- Mg₂CdZnO₄ (space group P3m1, #156), (112̄0) facet, film 5.0 angstroms in thickness: HSE06 calculated E_g^dir 3.118 eV
- YIn₇ (space group Fm3̄m, #225), neutral In vacancy (V_In) (next to 10 In and 2 Y), 32-atom supercell: HISS DOS within ~0.4 eV of E_F 0.429 states/eV per atom
- IrCo₂Cu₂Al₅ (space group C2/m, #12), (0 1 0) facet, film 6.0 angstroms in thickness: GGA-PBEsol DOS within ~0.2 eV of E_F 0.552 states/eV per atom
- Hf2TaS3Se3 (space group R3), sheet, 1 layer: r2SCAN-L DOS within ~0.2 eV of E_F 0.457 states/eV per atom
- BaMnAs₂O₈ (space group C2/m, #12), (1 1 0) facet, film 8.9 angstroms in thickness: HSE06 (remark: not the ground state) ionization energy 7.78 eV
- SrCa₂Cu₉ (space group C2/m, #12), (1 0 0) facet, film 4.2 angstroms in thickness: HISS (remark: doubtful: it includes the strain energy of another functional's geometry) surface formation energy 0.84 J m-2
- CaLaPdCu (space group Pm): GGA-PBEsol DOS within ~0.4 eV of E_F 0.678 states/eV per atom, Voigt–Reuss–Hill shear modulus 21.15 GPa, polycrystalline Young's modulus (Hill) 56.34 GPa, Poisson's ratio (Hill) 0.332, polycrystalline longitudinal elastic wave velocity v_l 3.695 km/s, transverse acoustic velocity v_T in polycrystalline form 1.855 km/s
- FeSi-type RuSi (space group P213), Rh substituting for Ru, 1 in 16: r²SCAN substitution energy -0.02 eV
- FeGe₂ (space group I4/mcm, #140): optB86b-vdW DOS within ~0.4 eV of E_F 0.559 states/eV per atom, spin polarization near the Fermi level -24.36 %, maximum local spin moment 1.298 Bohr magnetons; vs experiment: ordered moment 1 μB (for Fe, 4.2 K, approximate)
- CuSbS₂ (space group C2/c, #15), (0 0 1) facet, film 8.0 angstroms in thickness: GGA-PBEsol mean NN distance 2.312 Å, separation of the film's two opposite outermost atomic planes 5.331 Å, shortest interatomic contact 2.219 Å
- HfSeTe (space group C2/m, #12), substitutional S on the Se site (S_Se), 1 in every 12 substituted: r2SCAN+D3(BJ) (remark: doubtful: the average over energy may be far from the value at the Fermi level itself, and can even change the other way) DOS within ~0.4 eV of E_F 0.103 states/eV per atom
- Mg₃IrCu₂ (space group P3̄m1, #164), (101̄0) facet, film 11.4 angstroms in thickness: HSE06 DOS within ~0.2 eV of E_F 0.289 states/eV per atom
- Sc5ZrN6 (space group C2/m), (010) surface, 14.3 Å film: GGA-PBEsol surface formation energy 2.86 J m-2
- Cd4Sn3GeAs8 (space group I-4m2): r²SCAN CdGeAs₂–CdSnAs₂ mixing energy (P4̄m2 endmembers as reference) 4.966 meV atom⁻¹
- TaMo₃S₄Se₄ (space group P1, #1), substitutional P on the Se site (P_Se) (site 3 of 4), 1 in every 8 substituted: LDA (remark: doubtful: it includes the strain energy of another functional's geometry) substitution energy 1.27 eV
- La₅Cu₂Bi (space group I4/mcm, #140): r²SCAN lattice parameter along the a axis 8.418 Å, lattice constant c 13.55 Å
- IrPt₈ (space group I4/mmm, #139): vdW-DF-cx DOS within ~0.2 eV of E_F 1.817 states/eV per atom
- Zr5Sn3S (space group P63/mcm), neutral Zr-on-Sn antisite, 36-atom cell, from the pure elements: HSE06 (remark: doubtful: it includes the strain energy of another functional's geometry) defect formation energy 2.59 eV
- LiOsF6 (space group R-3), (10-10) surface, 4.6 Å film: GGA-PBEsol maximum local spin moment 1.582 Bohr magnetons
- GdCu2In, (110) film, about 9 Å thick, with Hf for the outermost Gd: PBEsol+SOC WF 4.43 eV
- Cd₃Zn₅Se₈ (space group Pmm2, #25), neutral H interstitial (Hᵢ), 32-atom supercell: r2SCAN+D3(BJ) net μ_spin per cell 1 Bohr magnetons, maximum local spin moment 0.487 Bohr magnetons
- beta-BeO, substitutional As on the O site (As_O), 1 in every 16 substituted: GGA-PBEsol net μ_spin per cell 1 Bohr magnetons, maximum local spin moment 0.249 Bohr magnetons
- Pt₅AgSi (space group P4/mmm, #123), neutral H interstitial (Hᵢ), 28-atom supercell: TM DOS within ~0.4 eV of E_F 0.678 states/eV per atom
- LaAg₂O₄ (space group I4₁/a, #88), neutral He interstitial (Heᵢ), 28-atom supercell: rev-vdW-DF2 DOS within ~0.4 eV of E_F 0.462 states/eV per atom
- Ca2NH (space group R-3m): HSE06 calculated largest energy gap near the Fermi level 2.987 eV, calculated energy gap between occupied and unoccupied states 2.987 eV
- Ta₂PtAl₃ (space group P6₃/mmc, #194): SOGGA (remark: doubtful: it includes the strain energy of another functional's geometry) formation energy -0.62 eV per atom
- AgGaGeSe4 (space group I-4), neutral Ga vacancy, 56-atom cell: AK13 net μ_spin per cell 1 Bohr magnetons, maximum local spin moment 0.310 Bohr magnetons
- Mn₂Fe₃Al₃ (space group Immm, #71), (0 1 0) facet, film 3.9 angstroms in thickness: r²SCAN calculated energy band gap 0.00 eV
- Ti₅WRu₄ (space group P4/mmm, #123), (1 0 1) facet, film 9.0 angstroms in thickness: HSE06 DOS within ~0.2 eV of E_F 0.362 states/eV per atom
- BaBiS₂F (space group P4/nmm, #129), (1 0 0) facet, film 4.2 angstroms in thickness: LDA calculated energy band gap 1.31 eV
- Ca3Y (space group P4/nmm): HSE06 (remark: doubtful: it includes the strain energy of another functional's geometry) formation energy 0.03 eV per atom
- PdAu₂Al₆ (space group C2/m, #12): r²SCAN lattice parameter along the a axis 7.324 Å, b 12.67 Å, lattice constant c 4.234 Å